Simulation summary

At the a relaxation time of 10 fs in r²SCAN with spin-orbit coupling level, RbCuTe (Pmma) shows a maximum n-type power factor at 600 K (τ = 10 fs) of 11.2 μW/(cm K²) and a peak thermoelectric power factor (PF) for holes at 600 K with a constant relaxation time of 10 fs of 21.9 μW/(cm K²).

According to a relaxation time of 10 fs in r²SCAN with spin-orbit coupling, CsPbSb (Imm2) (temperature: 600, doping: 20) has a maximum n-type power factor at 600 K (τ = 10 fs) of 56.7 μW/(cm K²) and a peak thermoelectric power factor (PF) for holes at 600 K with a constant relaxation time of 10 fs of 42.1 μW/(cm K²).

At the a relaxation time of 10 fs in r²SCAN with spin-orbit coupling level, Cs3VSe4 (I-43m) shows a maximum n-type power factor at 600 K (τ = 10 fs) of 17.8 μW/(cm K²) and a peak thermoelectric power factor (PF) for holes at 600 K with a constant relaxation time of 10 fs of 13.2 μW/(cm K²).

According to a relaxation time of 10 fs in r²SCAN, Tl2TiCl6 (Fm-3m) (temperature: 600, doping: 21) has a maximum n-type power factor at 600 K (τ = 10 fs) of 32.4 μW/(cm K²) and a peak thermoelectric power factor (PF) for holes at 600 K with a constant relaxation time of 10 fs of 54.4 μW/(cm K²).

At the a relaxation time of 10 fs in r²SCAN level, Tl3NbSe4 (I-43m) (temperature: 600, doping: 21) shows a maximum n-type power factor at 600 K (τ = 10 fs) of 56.5 μW/(cm K²) and a peak thermoelectric power factor (PF) for holes at 600 K with a constant relaxation time of 10 fs of 53.7 μW/(cm K²).